Calculated properties

| Formula | Symmetry | Case | Functional | Remark | Result |
|---|---|---|---|---|---|
| Au4Zn3In | Pmma, orthorhombic | point defect Cd_In, 1/4 substitution | HSE06 hybrid DFT | doubtful | density of electronic states g(E) within roughly 0.4 eV on either side of the Fermi level 0.196 states/eV per atom |
| RbK2Mn2F7 | I4/mmm, tetragonal | - | AM05 | not the ground state | maximum local spin moment 4.556 μB |
| RuRhZnSn | F-43m | (110) surface, 8.7 Å film | r2SCAN meta-GGA | doubtful | density of electronic states g(E) within roughly 0.2 eV on either side of the Fermi level 0.564 states/eV per atom |
| SrSnO3 | P21/m | neutral Sr vacancy, 30-atom cell | r2SCAN meta-GGA | - | mean radial displacement of the defect's first coordination shell (positive outward) 0.282 Å; maximum host-atom displacement Δr_max 0.749 Å |
| NaCa3Bi2H | Immm, orthorhombic | (010) surface, d_slab = 9.4 Å | r2SCAN+SOC | - | surface energy γ 0.7 J/m² |
| BaYb2NiO5 | Immm, orthorhombic | (100) surface, d_slab = 5.5 Å | DFT-LDA | - | work function 4.0 eV |
| Ti3B4 | Immm, orthorhombic | (010) surface, d_slab = 6.5 Å | GGA-PBEsol | - | work function 4.3 eV |
| BaScAuSe3 | P21/m, monoclinic | point defect Au_Se^{0} (next to 3 Au, 2 Ba and 1 Sc), 24-atom supercell, referenced to the pure elements | r2SCAN+SOC | doubtful: it includes the strain energy of another functional's geometry | formation energy 1.9 eV |
| K2LiBO3 | P1, triclinic | point defect P_O (site 3 of 3), 1/18 substitution | SevenNet-0 (machine-learned potential) | - | substitution energy E_sub 5.0 eV |
| Nb3Sb2Te5 | I-43m, cubic | point defect Pb_Sb, 1/8 substitution | GGA-PBEsol | doubtful: the moment doesn't fit the electron count, so bands are partly filled on this k-mesh | total magnetic moment per cell 0.726 μB; maximum local spin moment 0.103 μB |
| Pb2O3 | - | film with its surfaces parallel to the (001) planes, thickness ≈ 9 Å | HSE06 hybrid DFT | - | computed band-gap energy 1.6 eV |
| ZnNi2Se4 | I41/amd, tetragonal | point defect Ga_Zn, 1/4 substitution | HSE12 | - | density of electronic states g(E) within roughly 0.4 eV on either side of the Fermi level 0.430 states/eV per atom |